Simulation summary

At the transition-state theory on optB88-vdW//r²SCAN+rVV10 level, the reaction [C4H9S]* + Hf(NMe2)4 → NMe2* + [C4H9S]Hf(NMe2)3 (Hf(NMe2)4 = tetrakis(dimethylamido)hafnium) at a full inhibitor layer of butanethiol (bound by BuSH → C4H9S* + ½ H2; 5.7 per nm²) on bare Ru(0001) surface (surface cell area 1.57 nm², p = 10 Pa) (remark: not checked against measurements; a surface atom is drawn up, over an unknown barrier; an inhibitor lifts off the surface, over an unknown barrier; from a constrained structure, not a true saddle; with estimated vibrations) shows a log10 of the forward rate constant from the adsorbed state (s⁻¹) at 250 °C of -39.3.

According to transition-state theory on optB88-vdW//r²SCAN+rVV10, the reaction O-[C3H9Si]* + MoO2Cl2 → O-MoOCl2(O[C3H9Si])* at a full inhibitor layer of (dimethylamino)trimethylsilane (bound by SiMe3(NMe2) + H* → SiC3H9* + C2H7N; 2.5 per nm²) on amorphous HfO₂ with 6.7 OH/nm² (surface cell area 1.19 nm², p = 10 Pa) (remark: not checked against measurements; an unconfirmed saddle; one patch of a glass that a learned potential made; with estimated vibrations) has a log10 of the forward rate constant from the adsorbed state (s⁻¹) at 400 °C of 2.4.

At the transition-state theory on optB88-vdW//r²SCAN+rVV10 level, the reaction O-[C4H12NSi]* + AlMe3 → O-AlMe2* + [C4H12NSi]Me (AlMe3 = trimethylaluminium) at a full inhibitor layer of bis(dimethylamino)dimethylsilane (bound by SiMe2(NMe2)2 + H* → SiC4H12N* + C2H7N; 2.1 per nm²), less one molecule per cell, on amorphous SiO₂ with 4.1 OH/nm² (surface cell area 1.45 nm², p = 10 Pa) (remark: not checked against measurements; one patch of a glass that a learned potential made; the reference layer relaxed to a lower form; the slab has a lower form; with estimated vibrations) shows a log10 of the forward rate constant from the adsorbed state (s⁻¹) at 250 °C of -6.7.

According to transition-state theory on optB88-vdW//r²SCAN+rVV10, the reaction MeSH → CH3S* + H* (by C-H scission; MeSH = methanethiol) on bare Mo(110) surface (surface cell area 1.12 nm², p = 10 Pa) (remark: r2SCAN+rVV10 missed its lab check on sticking probabilities; with estimated vibrations) has a log10 of the forward rate constant from the adsorbed state (s⁻¹) at 250 °C of 6.6.

At the transition-state theory on ωB97M-V//r²SCAN+rVV10 level, the reaction Ru(dmbd)(CO)3 → Ru(dmbd)(CO)2* + CO (Ru(dmbd)(CO)3 = tricarbonyl(2,3-dimethylbutadiene)ruthenium) at a full inhibitor layer of acetic acid (bound by AcOH + NH2* → C2H3O2* + NH3; 4.3 per nm²) on amorphous Si3N4 with 4.3 NH2 and 4.3 NH per nm² (1.16 nm² cell, gas at 10 Pa) (remark: not checked against measurements; a spectator ligand has slipped on or left its metal; its edge-sharing tetrahedra may be unusually reactive; one patch of a glass that a learned potential made; the slab has a lower form; with estimated vibrations) shows a log10 of the forward rate constant from the adsorbed state (s⁻¹) at 250 °C of -10.4.

According to transition-state theory on rev-vdW-DF2//r²SCAN+rVV10, the reaction Ru(EtCp)2 → Ru(EtCp)* + EtCp* (Ru(EtCp)2 = bis(ethylcyclopentadienyl)ruthenium) at a full inhibitor layer of butylphosphonic acid (bound by BuPO3H2 → PC4H10O3* + ½ H2; 5.4 per nm²) on bare Cu(111) surface (surface cell area 1.48 nm², p = 10 Pa) (remark: not checked against measurements; a surface atom is drawn up, over an unknown barrier; from a constrained structure, not a true saddle; with estimated vibrations) has a log10 of the forward rate constant from the adsorbed state (s⁻¹) at 250 °C of -28.5.

According to transition-state theory on rev-vdW-DF2//r²SCAN+rVV10, the reaction Hf(OtBu)4 → Hf(OtBu)3* + OtBu* (Hf(OtBu)4 = tetrakis(tert-butoxo)hafnium) at a full inhibitor layer of butanethiol (bound by BuSH → C4H9* + S* + ½ H2; 2.7 per nm²), less one molecule per cell, on bare W(110) surface (surface cell area 1.48 nm², p = 10 Pa) (remark: not checked against measurements; from a constrained structure, not a true saddle; the inhibitors move aside, over an unknown barrier; with estimated vibrations) has a log10 of the forward rate constant from the adsorbed state (s⁻¹) at 250 °C of -2.2.

At the transition-state theory on optB88-vdW//r²SCAN+rVV10 level, the reaction [CH3O]* + Ru(EtCp)2 → EtCp* + [CH3O]Ru(EtCp) (Ru(EtCp)2 = bis(ethylcyclopentadienyl)ruthenium) at a full inhibitor layer of trimethoxy(propyl)silane (bound by Si(nPr)(OMe)3 → SiC5H13O2* + CH3O*; 1.7 per nm²) on bare TiN(100) (1.78 nm² cell, gas at 10 Pa) (remark: not checked against measurements; from a constrained structure, not a true saddle; its electronic state is in doubt; with estimated vibrations) shows a log10 of the forward rate constant from the adsorbed state (s⁻¹) at 250 °C of -43.8.

According to transition-state theory on HSE06-D3(BJ)//r²SCAN+rVV10, the reaction O-H* + Mo(NtBu)2(NMe2)2 → O-Mo(NtBu)2(NMe2)* + HNMe2 (Mo(NtBu)2(NMe2)2 = bis(tert-butylimido)bis(dimethylamido)molybdenum) at a full inhibitor layer of ethanol (bound by EtOH + OH* → C2H5O* + H2O; 5.4 per nm²) on amorphous Al₂O₃ with 7.2 OH/nm² (surface cell area 1.11 nm², p = 10 Pa) (remark: not checked against measurements; a surface atom is drawn up, over an unknown barrier; an unconfirmed saddle; crowded by its periodic images; one patch of a glass that a learned potential made; the slab has a lower form; with estimated vibrations) has a log10 of the forward rate constant from the adsorbed state (s⁻¹) at 250 °C of -17.5.